Within ωB97M-V//ωB97X-D3(BJ), gaseous AlMe2(nPr) (name: dimethyl(propyl)aluminium) (remark: the ion is at best metastable) is found to have a Al 3p share of the extra electron's orbital in the relaxed anion of 52 %, a Al 3s share of the extra electron's orbital in the relaxed anion of 14 %, a H 1s share of the extra electron's orbital in the relaxed anion of 8 %, a C 2p share of the extra electron's orbital in the relaxed anion of 4 %, a C 2s share of the extra electron's orbital in the relaxed anion of 4 % and a share of the extra electron's orbital in the relaxed anion that lies outside the free atoms' occupied shells of 17 %.
The reaction O-[C2H6ClSi]* + MoCl5 → O-MoCl4* + [C2H6ClSi]Cl at a full inhibitor layer of dichlorodimethylsilane (bound by SiMe2Cl2 + H* → SiC2H6Cl* + HCl; 2.8 per nm²), less one molecule per cell, on amorphous SiO2 with 4.1 OH/nm² (1.45 nm² of surface per supercell) was studied in optB88-vdW//r²SCAN+rVV10 (remark: not checked against measurements; one patch of a glass that a learned potential made; the slab has a lower form), where its reaction energy (from the separated reactants to the adsorbed products) equals -0.02 eV and its reaction energy (from the separated reactants to the separated products) equals 0.03 eV.
Within r²SCAN+rVV10//rev-vdW-DF2, *SiCl2F → *SiCl2 + *F on the Co/Si-terminated CoSi(100) facet (remark: the same calculation in rev-vdW-DF2 missed its lab check; the slab's lower magnetic state isn't used) is found to have an activation barrier from the adsorbed reactant of 0.46 eV.
the gas-phase dissociative ionization e⁻ + HfCpBr2 → HfCpBr⁺ + Br + 2 e⁻ was studied in ωB97M-V//ωB97X-D3(BJ) (remark: not checked against measurements), where its thermochemical threshold energy at 0 K equals 10.97 eV.
Within PBEsol + dilute-defect thermodynamics with r²SCAN vibrations, antisite osmium on the aluminum sublattice in OsAl [Pm-3m, No. 221] (remark: not checked against measurements; uses lower magnetic states in which it wasn't relaxed) is found to have a log10 of the equilibrium concentration per lattice site at 400 °C (stoichiometric crystal) of -7.2, a log10 of the equilibrium concentration per lattice site at 400 °C (0.2 at.% excess Al) of -11.8 and a log10 of the equilibrium concentration per lattice site at 400 °C (0.2 at.% excess Os) of -2.7.
the reaction Ru(C2H5)Cp(CO)2* + O* → Ru(cyclo[CCHCHCHCH])(C2H5)(CO)2* + OH* on Ru(0001) precovered with 7.5 O per nm² (slab area 1.59 × 10⁻¹⁴ cm² per cell) was studied in r²SCAN+rVV10//rev-vdW-DF2 (remark: the same calculation in rev-vdW-DF2 missed its lab check on clean surfaces' barriers; the clean surface's cell may differ in width), where its energy of the transition state less that on the clean surface, both relative to the gas equals 1.22 eV.
Within ωB97M-V//ωB97X-D3(BJ), gaseous NEt (name: ethylnitrene) is found to have a N 2p share of the orbital emptied by vertical ionization of 76 %, a C 2p share of the orbital emptied by vertical ionization of 15 %, a H 1s share of the orbital emptied by vertical ionization of 7 % and a root-mean-square radius of the orbital emptied by vertical ionization of 1.4 Å.
Within optB88-vdW//rev-vdW-DF2, *CHOH → *COH + *H on the N/Ti-terminated TiN(100) facet (remark: the same calculation in rev-vdW-DF2 missed its lab check) is found to have an activation barrier from the adsorbed reactant of 1.24 eV.